Computed values

When brookite TiO2:Ce (4 Ce_Ti in 8 f.u.) (single SQS, zero stress, space group P1) is calculated with HSE06 on r2SCAN+rVV10 geometries (remark: not checked against measurements; the brookite cell is partly reconstructed; the brookite cell's phonons weren't tested), the calculated band gap Eg is 3.47 eV.
We ran HSE06 on r2SCAN+rVV10 geometries on tetragonal (P42/nmc) HfO2:Co with Co at a cation-site fraction of 3.12% and compensating V_O at an O-site fraction of 1.56% (no applied stress, one SQS realization with cell contents Hf31CoO63) (remark: not checked against measurements) and found that its calculated band gap Eg (counting any defect levels) is 4.80 eV.
When Ba3Ti2O7 [Fmm2] is calculated with LDA (remark: this method missed its lab check), the calculated band gap Eg is 1.99 eV.
We ran r2SCAN+rVV10 on w-MgSe with a 180° domain wall on (10-10) (m-plane IDB*, -3% basal-plane biaxial strain) (remark: not checked against measurements; small changes of the gap are unreliable) and found that its calculated band gap Eg (of a single domain, on the supercell's k-mesh) is 3.36 eV, its calculated band gap Eg (with the walls, on the supercell's k-mesh) is 3.40 eV, its ΔE_VBM relative to a single domain is -0.01 eV and its ΔEc relative to a single domain is 0.04 eV.
We ran HSE06 on r2SCAN+rVV10 geometries on the (010) 180° DW in polar Pca21-phase Hf0.5Zr0.5O2 (with the tetragonal pattern reversed and the polar layers shifted by half a cell, cations ordered in planes that alternate along c, at -3% biaxial strain across the polar axis) (remark: not checked against measurements) and found that its calculated band gap Eg (of a single domain, on the supercell's k-mesh) is 5.62 eV, its calculated band gap Eg (with the walls, on the supercell's k-mesh) is 5.06 eV, its ΔE_VBM relative to a single domain is 0.34 eV and its ΔEc relative to a single domain is -0.22 eV.
We ran HSE06 on r2SCAN+rVV10 geometries on rutile TiO2 with 1 Hf for Ti in 8 formula units ((110) film clamped to the lattice of MoO2, space group Cm) (remark: not checked against measurements; for one orientation of the dopants) and found that its calculated band gap Eg is 3.70 eV.
When non-polar orthorhombic (Pbcn) Hf0.5Zr0.5O2 with Sc on 6.25% of the cation sites, compensating vacancies on 1.56% of the O sites and uncompensated vacancies on 1.56% of the O sites (no applied stress, one SQS realization with cell contents Hf15Zr15Sc2O62) is calculated with HSE06 on r2SCAN+rVV10 geometries (remark: not checked against measurements; an electronic state is unsure), the calculated band gap Eg (counting any defect levels) is 1.97 eV.
We ran HSE06 on r2SCAN+rVV10 geometries on Sc-substituted polar orthorhombic HfO2 with Sc on 12.5% of cation sites and 3.12% of the O sites vacant to compensate it (no applied stress, one SQS realization with cell contents Hf28Sc4O62) (remark: not checked against measurements) and found that its calculated band gap Eg (counting any defect levels) is 5.41 eV.
When the RP-type layered perovskite Ca3Ti2O7 ((001) film at -2% biaxial strain, space group Cmc21) is calculated with PBEsol (remark: not checked against measurements), the calculated band gap Eg is 2.57 eV.
We ran HSE06 on tetragonal (P42/nmc) ZrO2:Mg with Mg at a cation-site fraction of 3.12% and compensating V_O at an O-site fraction of 1.56% (no applied stress, one SQS realization with cell contents Zr31MgO63) (remark: not checked against measurements) and found that its calculated band gap Eg (counting any defect levels) is 5.67 eV.
When Al–Ga co-doped polar o-phase ZrO2 (Pca2_1) with Al on 3.12% and Ga on 3.12% of cation sites, compensated by vacancies on 1.56% of O sites (zero stress, single Zr30AlGaO63 SQS, homogeneous polarization switching via Pbcm, O ions crossing the cation planes) is calculated with HSE06 on r2SCAN+rVV10 geometries, the calculated band gap Eg (at the transition state) is 5.01 eV.
We ran PBEsol on vacancy-compensated Si-doped zinc-blende Al0.67Sc0.33N (Si on 18.8% and vacancies on 6.25% of cation sites) (no applied stress, one SQS realization with cell contents Al20Sc16Si9N48) (remark: the same calculation in HSE06 missed its lab check) and found that its calculated band gap Eg (counting any defect levels) is 1.67 eV.
When t-phase (P42/nmc) HfO2 containing 6.25 at.% La on a cation basis and compensating V_O on 1.56% of the O sites, with La successively filling adjacent cation planes parallel to (001) of the polar phase (variable-cell relaxation to zero stress, Hf30La2O63 supercell) is calculated with HSE06 on r2SCAN+rVV10 geometries (remark: not checked against measurements; the tetragonal cell is distorted, and is tetragonal only on average), the calculated band gap Eg (counting any defect levels) is 5.85 eV.
We ran HSE06 on r2SCAN+rVV10 geometries on tetragonal (P42/nmc) ZrO2:Ga with Ga at a cation-site fraction of 6.25% and compensating V_O at an O-site fraction of 1.56% (in-plane lattice fixed to the polar phase's (111) plane at 0% biaxial strain, most stable orientation of this phase, one Zr30Ga2O63 special quasirandom structure) (remark: not checked against measurements) and found that its calculated band gap Eg (counting any defect levels) is 5.51 eV.
We ran HSE06 on r2SCAN+rVV10 geometries on a 5-layer stack of WSe2 in AbA CaC AbA BcB CaC stacking (bottom-up stacking notation, uppercase anions) (remark: not checked against measurements) and found that its calculated band gap Eg is 1.62 eV.
We ran HSE06 on calcium- and zirconium-codoped wurtzite AlN, with 12.5% and 12.5% of cation sites occupied, respectively (no applied stress, one SQS realization with cell contents Al36Ca6Zr6N48) (remark: this method missed its lab check) and found that its calculated band gap Eg (counting any defect levels) is 2.68 eV.
We ran PBEsol on GaN with 8.33% cation-site Gd doping in the layered-hexagonal (h-BN-type) phase, layers held planar (pinned to the wurtzite polymorph's (0001) surface mesh, biaxial in-plane strain of -3%, cation disorder from a single Ga44Gd4N48 SQS) (remark: the same calculation in HSE06 missed its lab check; 4f levels left out) and found that its calculated band gap Eg (counting any defect levels) is 1.22 eV.
When Ba-doped SrTiO3 perovskite (1 Ba replacing Sr per 4 f.u.) ((001) film clamped to the lattice of SrRuO3, space group Pm) is calculated with PBEsol (remark: not checked against measurements; for one orientation of the dopants), the calculated band gap Eg is 1.89 eV.
When polar orthorhombic (Pca21) HfO2 with Al on 6.25% of the cation sites, Ce on 3.12% of the cation sites and compensating vacancies on 1.56% of the O sites (stress-free, one quasi-random Hf29Al2CeO63 cell, uniform polarization reversal with oxygen crossing the cation planes, through Pbcm) is calculated with HSE06 on r2SCAN+rVV10 geometries (remark: includes an atom's hop to another site), the calculated band gap Eg (at the transition state) is 3.57 eV.
When wurtzite GaN with Y on 8.33% of the cation sites ((0001) film at 0% biaxial strain, one quasi-random Ga44Y4N48 cell) is calculated with PBEsol (remark: the same calculation in HSE06 missed its lab check), the calculated band gap Eg (counting any defect levels) is 1.90 eV.
When the rock-salt phase of Al0.75Sc0.25N containing 4.17 at.% Mg (cation basis) and 4.17 at.% O (anion basis) (no applied stress, one SQS realization with cell contents Al34Sc12Mg2N46O2) is calculated with HSE06 on r2SCAN+rVV10 geometries (remark: this method missed its lab check), the calculated band gap Eg (counting any defect levels) is 3.09 eV.
When monoclinic (P21/c) ZrO2 with Mg on 3.12% of the cation sites and Mo on 3.12% of the cation sites (stress-free, one quasi-random Zr30MgMoO64 cell) is calculated with HSE06 (remark: not checked against measurements), the calculated band gap Eg (counting any defect levels) is 3.19 eV.
When the antipolar Pbca phase of Hf0.5Zr0.5O2 with Y substituted on 12.5% of the cation sites and 3.12% of the O sites vacant for charge compensation (no applied stress, one SQS realization with cell contents Hf14Zr14Y4O62) is calculated with PBEsol (remark: not checked against measurements), the calculated band gap Eg (counting any defect levels) is 3.75 eV.
When Ca-substituted polar orthorhombic ZrO2 with Ca on 3.12% of cation sites and 1.56% of the O sites vacant to compensate it ((111)-oriented film at +2% epitaxial strain, biaxial, one Zr31CaO63 special quasirandom structure, uniform switching through the Pbcm phase, oxygen ions passing through the cation planes) is calculated with HSE06 on r2SCAN+rVV10 geometries, the calculated band gap Eg (at the transition state) is 4.92 eV.